{"formula": "diamond cubic silicon", "case": "(N_i + Sb_Si) complex, charge +2, atom: Sb with 4 Si at 2.57 to 2.69 Å, part of the defect", "xc": "PBEsol ΔSCF on r²SCAN geometries", "remark": "such values missed their lab check, which had only other elements; one k-point can split like atoms by about 0.3 eV", "Sb 3d core-level shift with respect to Sb_Si in the +1 charge state [eV]": 0.22}
{"formula": "Al2O3 on Ga-terminated GaSb(001)", "case": "Sb atom (bonded to 4 Ga at 2.63 to 2.67 Å; 8.1 Å into the GaSb from the interface) in a stack", "xc": "r²SCAN ΔSCF on HSE06 geometries", "remark": "atoms' shifts narrowly missed their lab check; one small model of the interface", "EB − ⟨EB⟩ for Sb 3d (average taken inside the GaSb) [eV]": 0.01}